PBEsol on HSE06 geometries gives a complex of Zr on the Si site and a Cu interstitial defect in α-quartz silicon dioxide (space group No. 154) (charge +2, spin 1/2, about C1 symmetry, nucleus: Cu with 4 O at 1.88 to 2.28 Å, part of the defect and with the most spin) (remark: not checked against measurements; the sign means little, as η is near 1) a CQ(⁶³Cu) of 51.7 MHz.

PBEsol (partly with r²SCAN force constants) + T-matrix and Boltzmann transport predicts that an As interstitial defect in baddeleyite-type hafnium dioxide (q = +3, defect density 1×10²⁰ cm⁻³, without phonon-carrier scattering) (remark: the same calculation in r2SCAN missed its lab check on dopants that give free carriers; the defect's scattering is probably a little low; the host's anharmonic force constants fit less well than usual) has an average phonon-defect scattering rate at 1.5 THz of 8.5 ns⁻¹, an average phonon-defect scattering rate at 2 THz of 36 ns⁻¹, an average phonon-defect scattering rate at 3 THz of 130 ns⁻¹, an average phonon-defect scattering rate at 4 THz of 140 ns⁻¹, an average phonon-defect scattering rate at 6 THz of 150 ns⁻¹ and an average phonon-defect scattering rate at 8 THz of 190 ns⁻¹.